Computed values

* InTl2LiF6 (space group Fm-3m): DD-RSH-CAM with spin-orbit coupling calculated band gap 6.72 eV
* alpha-Bi2O5Se: HSE06 hybrid DFT calculated band gap 4.13 eV
* silver niobium oxide (AgNbO3) (space group R3c): HSE06 hybrid DFT calculated band gap 3.38 eV [lab value: AgNbO3 (perovskite): band gap = 2.8 eV]
* InAgP2Se6 (space group R3): r2SCAN+rVV10 calculated band gap 1.07 eV
* CeKIO6 (space group P312): HSE06 hybrid DFT calculated band gap 3.72 eV
* Fe2P-type Pt2Ge: r2SCAN meta-GGA calculated band gap 0.00 eV
* PdCa2 (space group Fm-3m): DFT (PBE) calculated band gap 0.00 eV
* MgGaCN3 (space group P3m1): HSE06 hybrid DFT calculated band gap 3.69 eV